{"compound": "amorphous In-Ga-O with In:Ga = 1:2", "system": "Ga atom (bonded to 5 O at 1.82 to 2.03 Å), defect-free, quenched sample 1", "method": "r²SCAN with semicore states", "remark": "such values missed their lab check; a learned potential made the glass", "quadrupole coupling C_Q of ⁷¹Ga [MHz]": -38.5}
{"compound": "a-WO₃ with 4.1 OH/nm² (W native oxide model)", "system": "reaction butanal → C4H7O* + H* (as an enolate), 1.46 nm² cell", "method": "rev-vdW-DF2//r²SCAN+rVV10", "remark": "not checked against measurements; one patch of a glass that a learned potential made", "reaction energy (from the separated reactants to the adsorbed products) [eV]": -0.19}
{"compound": "α-tungsten disilicide", "method": "RPBE", "remark": "not checked against measurements", "Fermi surface area summed over both spins [Å⁻²]": 6.24, "mean Fermi velocity [×10⁵ m/s]": 7.23, "density of states at the Fermi level [states/(eV atom)]": 0.0757}
{"compound": "bare ruthenium(0001)", "system": "reaction Ru(chd)(CO)3 → Ru(chd)(CO)3* (between the inhibitors; Ru(chd)(CO)3 = tricarbonyl(1,3-cyclohexadiene)ruthenium) at a full inhibitor layer of butanal (bound by butanal → C4H7O* + ½ H2; 3.8 per nm²), less one molecule per cell,, 1.57 nm² cell, gas at 10 Pa", "method": "transition-state theory on r²SCAN+rVV10", "remark": "not checked against measurements; from a constrained structure, not a true saddle; the inhibitors move aside, over an unknown barrier; the top may be a constrained point on the way into the layer; with estimated vibrations", "log10 of the net rate per site in s⁻¹, ignoring competing reactions (150 °C)": -0.7, "log10 of the net rate per site in s⁻¹, ignoring competing reactions (250 °C)": -1.3, "log10 of the net rate per site in s⁻¹, ignoring competing reactions (350 °C)": -1.6}
{"compound": "amorphous InGaZnO4 (cooled at 3 K/ps)", "system": "O atom (neighbours Zn at 1.97 Å (which has 4 O), In at 2.08 Å (5 O), In at 2.17 Å (6 O)), defect-free, quenched sample 1, 1 eV broadening, energy scale calibrated to ZnO's measured peak", "method": "r²SCAN with a full core hole", "remark": "such values missed their lab check; a learned potential made the glass", "onset of the O K-edge absorption (where the cross-section reaches 0.25 Mb) [eV]": 530.99, "centroid of the O K-edge absorption (over 528 to 548 eV) [eV]": 538.33, "peak energy of the O K-edge absorption (1st of 3 peaks) [eV]": 534.0, "peak energy of the O K-edge absorption (2nd of 3 peaks) [eV]": 539.0, "peak energy of the O K-edge absorption (3rd of 3 peaks) [eV]": 546.8}
{"compound": "silicon", "space_group": "Fd3̄m", "system": "in tension along [110], other stresses relaxed", "method": "r²SCAN", "transverse strain (perpendicular to the load and to [001], at 1% tensile strain) [%]": -0.1, "transverse strain (perpendicular to the load and to [001], at 2.5% tensile strain) [%]": -0.1, "transverse strain (perpendicular to the load and to [001], at 5% tensile strain) [%]": -0.3, "transverse strain (perpendicular to the load and to [001], at 7.5% tensile strain) [%]": -0.4, "transverse strain (perpendicular to the load and to [001], at 10% tensile strain) [%]": -0.4, "transverse strain (perpendicular to the load and to [001], at 12.5% tensile strain) [%]": -0.5}
{"compound": "the gas-phase dissociative ionization e⁻ + AgS → Ag⁺ + S + 2 e⁻", "method": "CCSD(T)//ωB97X-D3(BJ)", "remark": "not checked against measurements", "thermochemical threshold energy at 0 K [eV]": 9.78}
{"compound": "β-silicon nitride", "system": "Hf-for-Si substitution (HfSi), net spin 1 μB at charge -1 and 0 μB at charge -2", "method": "r²SCAN", "remark": "such values missed their lab check", "relaxation energy (charge -1, from the geometry of charge -2) [eV]": 1.56, "Huang Rhys factor (charge -1, from the geometry of charge -2)": 31, "effective phonon energy (charge -1, along the -1/-2 configuration coordinate) [meV]": 46, "relaxation energy (charge -2, from the geometry of charge -1) [eV]": 1.12, "Huang Rhys factor (charge -2, from the geometry of charge -1)": 20, "effective phonon energy (charge -2, along the -1/-2 configuration coordinate) [meV]": 50}
{"compound": "amorphous In-Zn-O with In:Zn = 5:1", "system": "O atom (bonded to 2 In and 2 Zn; 2.98 Å from the defect) at an O vacancy holding one H (charge +1; as H on metal; the missing O was bonded to 4 In; nearest metals In at 2.0 Å, In at 2.2 Å, In at 2.8 Å, In at 3.0 Å and In at 3.6 Å)", "method": "HSE06 on r²SCAN geometries", "remark": "such values missed their lab check; a learned potential made the glass", "quadrupole coupling C_Q of ¹⁷O [MHz]": 2.33}
{"compound": "one Cr atom on a free-standing pristine MoS₂ monolayer with the trigonal prismatic 1H structure", "system": "at the transition state for passing through", "method": "r²SCAN+rVV10", "distance from the sheet's mid-plane [Å]": 0.62, "Bader charge of Cr [e]": 0.91, "Hirshfeld moment of Cr [μB]": 0.51, "net spin moment [μB]": 0, "shortest Cr-S distance [Å]": 2.16, "shortest Cr-Mo distance [Å]": 2.17}
{"compound": "Co(CH3NC(CH3)NCH2) adsorbed on Co/Si-terminated CoSi(100) precovered with 6.8 SiCl per nm²", "system": "1.17 nm² cell", "method": "r²SCAN+rVV10//rev-vdW-DF2", "remark": "the same calculation in rev-vdW-DF2 missed its lab check on clean surfaces; the energy of spin polarization is rev-vdW-DF2's; the layer has a lower arrangement that the search missed; the slab's lower magnetic state isn't used", "formation energy (against Co(s), CH4(g), NH3(g) and H2(g)) [eV]": 4.91}
{"compound": "O-covered Cu(110) at a coverage of 22.3 O atoms/nm², starting from the clean surface", "system": "0.72 nm² cell", "method": "r²SCAN+rVV10", "remark": "a rebuilt layer, which a real surface needn't reach; r2SCAN+rVV10's magnetism here may be an artefact", "mean Bader charge (added O bonded to 4 Cu, with at least one of those over 0.6 Å above it) [e]": -1.10, "mean O-Cu bond length (added O bonded to 4 Cu, with at least one of those over 0.6 Å above it) [Å]": 1.944}
{"compound": "isolated Pb atom on defective free-standing ML 1H-MoSe₂ (one V_Se, upper Se sublayer)", "method": "r²SCAN+rVV10", "remark": "this method missed its lab check", "binding energy (at its deepest site, against the free atom, positive if bound) [eV]": 3.43, "energy relative to the free atom (at the transition state for passing through) [eV]": 3.12, "energy relative to bulk Pb (at its deepest site) [eV]": -0.33, "energy relative to bulk Pb (at the transition state for passing through) [eV]": 6.22}
{"compound": "amorphous Si₃₆N₂₂C₂₈H₅₄ (SiCN:H, [H] = 39 at.%)", "system": "one NH3 molecule, at one cell's bottleneck, centred 1.84 Å from the nearest atom of the undisturbed glass, closest contact H to H 1.97 Å, at the transition state", "method": "r²SCAN+rVV10", "remark": "the glass is a bond-switching model", "harmonic wavenumber of the guest with the glass held still (7th highest mode) [cm-1]": 320, "harmonic wavenumber of the guest with the glass held still (8th highest mode) [cm-1]": 210, "harmonic wavenumber of the guest with the glass held still (9th highest mode) [cm-1]": 190, "harmonic wavenumber of the guest with the glass held still (10th highest mode) [cm-1]": 140, "harmonic wavenumber of the guest with the glass held still (11th highest mode) [cm-1]": 110}
{"compound": "LuCu₅", "space_group": "F4̄3m", "system": "r2SCAN structure", "method": "LAK + Boltzmann transport with a constant mean free path", "remark": "the same calculation in r2SCAN missed its lab check", "ordinary weak-field Hall coefficient at 295 K (negative if electron-like) [×10⁻¹⁰ m³/C]": 0.937}
{"compound": "Rh/Rh(111), single adatom at an A-type step with alternating Rh and Si edge atoms", "method": "RPBE", "remark": "the adatom is metastable, as it's lower once it enters or rearranges the surface; the added element's arrangement is assumed", "energy at the step's foot relative to the terrace [eV]": -1.216}
{"compound": "gas-phase dissociation CF3CH=CF2⁺ → CF3CCF2 + H⁺", "system": "parent molecule: 1,1,3,3,3-pentafluoropropene", "method": "ωB97M-V//ωB97X-D3(BJ)", "remark": "not checked against measurements", "dissociation energy at 0 K [eV]": 7.96}
{"compound": "CHCHCHC adsorbed on Al₃Sc(111) exposing both Al and Sc atoms", "method": "rev-vdW-DF2", "shortest bond from adsorbate C to surface Al [Å]": 1.98, "shortest bond from adsorbate C to surface Sc [Å]": 2.24, "longest C-C bond length within the adsorbate [Å]": 1.44, "longest C-H bond length within the adsorbate [Å]": 1.11}
{"compound": "bare tungsten(110)", "system": "reaction Hf(NEtMe)4 → C12H31HfN4* + H* (by C-H scission; Hf(NEtMe)4 = tetrakis(ethylmethylamido)hafnium) at a full inhibitor layer of butanal (bound by butanal → C4H7O* + ½ H2; 4.0 per nm²), less one molecule per cell,, 1.48 nm² cell", "method": "rev-vdW-DF2//r²SCAN+rVV10", "remark": "not checked against measurements", "transition-state energy (relative to the separated reactants) [eV]": -0.08, "activation barrier (from the adsorbed state) [eV]": 0.84, "shift of the transition-state energy by the inhibitor (inhibited less uninhibited surface, each at its best site) [eV]": 2.75}
{"compound": "reaction SeI₃(g) + e⁻ → SeI₂(g) + I⁻(g)", "method": "r²SCAN-D4//ωB97X-D3(BJ)", "remark": "not checked against measurements", "thermochemical threshold energy at 0 K [eV]": -2.29}
{"compound": "HCN on Si-terminated TaSi₂(101̄2)", "method": "r²SCAN+rVV10//rev-vdW-DF2", "remark": "the same calculation in rev-vdW-DF2 missed its lab check", "adsorption energy (negative if bound) [eV]": -2.22, "formation energy (against CH4(g), NH3(g) and H2(g)) [eV]": 1.37}
{"compound": "amorphous SiO₂ bearing 4.1 OH groups per square nanometer", "system": "C atom (in C3H7AlO; bonded to 3 H and C; one of 2 alike) of the adsorbed product of the step O-H* + O-AlMe(OiPr)* → (O)2Al(OiPr)* + CH4 (earlier: AlMe2(OiPr) monomer binds at O-H and loses Me as CH4), coverage 0.69 per nm²", "method": "PBEsol ΔSCF on r²SCAN+rVV10 geometries", "remark": "its lab check passed, but had no case like this; one small patch, and a learned potential made the glass; the surface is metastable, as it has a lower form; the product may have lower forms", "core-level C 1s binding energy (from the vacuum level of the adsorbate-free surface, calibrated to one measured line) [eV]": 290.71}
{"compound": "elementary step CH₃C(O)O* + * → CH₂C(O)O* + H* on Mo(321)", "method": "harmonic transition-state theory on optB88-vdW//rev-vdW-DF2", "remark": "the same calculation in rev-vdW-DF2 missed its lab check on barriers", "log10 of the forward rate constant in s⁻¹ (200 °C)": 3.2, "log10 of the forward rate constant in s⁻¹ (300 °C)": 4.6, "log10 of the forward rate constant in s⁻¹ (400 °C)": 5.6, "log10 of the backward rate constant in s⁻¹ (300 °C, per site at unit coverages)": 3.4}
{"compound": "wurtzite aluminum nitride", "system": "vacancy-H pair (Va(Al)–Hᵢ), charge -1, spin 1/2, about Cs symmetry, nucleus: N with 4 Al at 1.89 to 1.93 Å, 2.87 Å from the atom with the most spin, mean of 2 alike", "method": "r²SCAN on HSE06 geometries", "remark": "in a test radical the isotropic part was over 25% off the all-electron value", "isotropic ¹⁴N hyperfine coupling a [MHz]": 4.58, "axial ¹⁴N hyperfine coupling b (A∥ = a + 2b) [MHz]": 2.19}